Simulation summary

Crystal & Symmetry & System & Functional & Remark & Heat of formation [eV per atom] \\
\hline
La2Ni2Ga & C2/c & - & MACE-MPA-0 (machine-learned potential) & - & -0.5 \\
LuAG (lutetium aluminum garnet) & - & - & PBEsol & - & -3.3 \\
Ca4NiO6 & R-3c & - & r2SCAN & - & -2.6 \\
PbGe3STe3 & Cm & - & PET-OMat-S (machine-learned potential) & - & -0.2 \\
chalcopyrite ZnGeSb2 & - & - & vdW-DF3-opt2 & - & 0.0 \\
RaGaAs & P3m1 & - & SG4 & doubtful: it includes the strain energy of another functional's geometry & -0.6 \\
ordered ZrSe1.5Te0.5 & C2/m & two-dimensional crystal, 1 layer & PET-OMAD-S (machine-learned potential) & doubtful: it includes the strain energy of another functional's geometry & -1.2 \\
NaAlSe2 & C2/m & - & TM & doubtful: it includes the strain energy of another functional's geometry & -1.0 \\
SrPtZn & P-6m2 & - & LDA & doubtful: it includes the strain energy of another functional's geometry & -0.6 \\
Pt2Co3Rh5Ni6 & Fmm2 & - & PBEsol & - & 0.0 \\
Ti3Co2Cu & P-3m1 & - & SevenNet-l3i5 (machine-learned potential) & - & -0.3 \\
CaLaZn & I4mm & - & HSE06 & doubtful: it includes the strain energy of another functional's geometry & -0.2 \\
Pb2Ti4O9Cl2 & C2/m & - & r2SCAN & - & -2.7 \\
Cs2CdTe2 & Ibam & - & MACE-MPA-0+D3(BJ) (machine-learned potential) & - & -0.9 \\
RbLiSnF6 & P312 & - & SOGGA & doubtful: it includes the strain energy of another functional's geometry & -2.7 \\
Ti2VSe6 & C2/m & - & r2SCAN+D3(BJ) & - & -1.1 \\